Computed values

tetragonal Nb2FeIr2CoAl2 (P-4m2) was studied in GGA-PBEsol, where its volume equals 14.0 Å³/atom.